## HfNi2Rh (P4/mmm)
DFT (r2SCAN) results
net spin moment: 0.17 μB per atom

## TiNbSn (Cmcm, No. 63), spin-restricted
DFT (r2SCAN) results
enthalpy of formation: -0.31 eV atom⁻¹